{"formula": "NbCoP", "sg": "Pnma", "case": "(010) face, film thickness 5.4 Å", "xc": "HISS", "remark": "doubtful: it includes the strain energy of another functional's geometry", "γ_surf [J/m2]": 2.9}
{"formula": "B5As3Sb2", "sg": "C2", "case": "(100) face, film thickness 15.7 Å", "xc": "HSE06", "calculated electronic band gap [eV]": 0.8}
{"formula": "Pt6AuCu5", "sg": "Immm", "case": "(010) face, film thickness 10.9 Å", "xc": "HSE06", "calculated electronic band gap [eV]": 0.0}
{"formula": "LaScC", "sg": "Pmmn", "case": "(010) surface, 9.2 Å film", "xc": "HSE06", "calculated electronic band gap [eV]": 0.0}
{"formula": "HgZn2SSe2", "sg": "Pm", "case": "neutral Hg-on-S antisite (next to 3 Hg and 1 Zn), 24-atom cell, from the pure elements", "xc": "r2SCAN+rVV10", "formation energy [eV]": 2.5}
{"formula": "Ba2HfS4", "sg": "P2_1/m", "xc": "HISS", "calculated largest spacing between adjacent energy levels near the Fermi level [eV]": 3.854, "calculated electronic gap between occupied and empty levels [eV]": 3.854}
{"formula": "Ir2Ni5Ga", "sg": "Fmmm", "case": "(110) face, film thickness 10.4 Å", "xc": "vdW-DF2", "density of electronic states g(E) within roughly 0.2 eV on either side of the Fermi level [states/eV per atom]": 1.486}
{"formula": "Ir4Ni5", "sg": "I4/mmm", "case": "(110) surface, 11.0 Å film", "xc": "r2SCAN+rVV10", "remark": "doubtful: it includes the strain energy of another functional's geometry", "γ_surf [J/m2]": 3.1}
{"formula": "PbCdBr2I2", "sg": "C2/m", "case": "point defect Br_I^0, 36-atom supercell", "xc": "HSE06+D3(BJ)", "calculated largest spacing between adjacent energy levels near the Fermi level [eV]": 3.374, "calculated electronic gap between occupied and empty levels [eV]": 3.374}
{"formula": "SnGe2C", "sg": "P-6m2", "case": "point defect Vac_Ge^0 (next to 1 C), 32-atom supercell", "xc": "r2SCAN", "remark": "doubtful: the moment doesn't fit the electron count, so bands are partly filled on this k-mesh", "net spin magnetization integrated over the cell [μ_B]": 0.931, "maximum local spin moment [μ_B]": 0.476}
{"formula": "CaZrSi2O7", "sg": "C2", "case": "Ge substituting for Si, 1 in 6", "xc": "GW (G₀W₀@r2SCAN)", "calculated largest spacing between adjacent energy levels near the Fermi level [eV]": 7.285, "calculated electronic gap between occupied and empty levels [eV]": 7.285}
{"formula": "TaRu3Si2", "sg": "P4/mmm", "case": "point defect C_i^0, 24-atom cell, chemical potentials of the pure elements", "xc": "r2SCAN+SOC", "remark": "doubtful: it includes the strain energy of another functional's geometry", "formation energy [eV]": -0.6}
{"formula": "Cs2HfF4Cl2", "sg": "C2/m", "xc": "HSE06", "a [angstrom]": 13.32, "b lattice parameter [angstrom]": 6.533, "c lattice constant [angstrom]": 5.536}
{"formula": "LuAg4", "sg": "I4/m", "case": "(101) face, film thickness 10.5 Å", "xc": "r2SCAN", "remark": "doubtful", "density of electronic states g(E) within roughly 0.2 eV on either side of the Fermi level [states/eV per atom]": 0.451}
{"formula": "CdHgS2", "sg": "R3m", "case": "(11-20) surface, 4.1 Å film", "xc": "LDA", "γ_surf [J/m2]": 0.5}
{"formula": "RhGa3", "sg": "P42/mnm", "case": "(100) surface, 16.2 Å film", "xc": "HSE06", "electron work function [eV]": 4.6}
{"formula": "Ti3Rh", "sg": "Cmcm", "case": "(001) face, film thickness 13.1 Å", "xc": "r2SCAN+SOC", "electron work function [eV]": 4.2}
{"formula": "SrAl", "sg": "R-3m", "case": "(11-20) surface, 8.9 Å film", "xc": "HSE03", "density of electronic states g(E) within roughly 0.2 eV on either side of the Fermi level [states/eV per atom]": 0.872}
{"formula": "BeTl2SiTe4", "case": "(100) thin film, ca. 8 Å thick, in the ordered crystal's own setting, outermost Te sites occupied by S", "xc": "BEEF-vdW", "calculated direct band gap [eV]": 0.940}
{"formula": "Cs2Mg2Zn6As5P", "sg": "Fmm2", "xc": "r2SCAN", "electron effective mass [m_e]": 0.23}
{"formula": "Ti5In6", "sg": "Immm", "case": "(001) surface, 6.6 Å film", "xc": "PBEsol", "electron work function [eV]": 4.1}
{"formula": "Ir3Ga2Al", "sg": "P4/mmm", "case": "(101) face, film thickness 8.6 Å", "xc": "HSE06", "density of electronic states g(E) within roughly 0.2 eV on either side of the Fermi level [states/eV per atom]": 0.172}
{"formula": "Sr2AlGeP", "sg": "P21/m", "case": "(010) surface, 12.7 Å film", "xc": "r2SCAN+SOC", "remark": "doubtful: it includes the strain energy of another functional's geometry", "γ_surf [J/m2]": 0.9}
{"formula": "Pt16ZrSn15", "sg": "P-6m2", "xc": "r2SCAN", "density of electronic states g(E) within roughly 0.4 eV on either side of the Fermi level [states/eV per atom]": 0.343}